Computed values

DFT-HSE06 predicts that MnS2 (space group P42/mnm) (remark: doubtful: this method may have relaxed the cell to another structure than the given one) has a ΔE_f of -0.29 eV/atom. In the lab, MnS2 (Pa-3) shows a formation enthalpy of -225.71 kJ/mol (298 K).

vdW-DF2 gives Fe3NiSi4 (space group R3) (remark: doubtful: it includes the strain energy of another functional's geometry) a ΔE_f of -0.04 eV/atom.

DFT-r2SCAN predicts that Nb4LiAlC2 (space group P-6m2) has a ΔE_f of -0.41 eV/atom.

DFT-PBEsol gives Ag2ZnGeSe3Te (space group #8) a ΔE_f of -0.21 eV/atom.